With PBE, we obtain for AlAs₆GaIn₄ [P3m1] (remark: doubtful: it includes the strain energy of another functional's geometry) a formation energy from the elements of -0.3 eV per atom.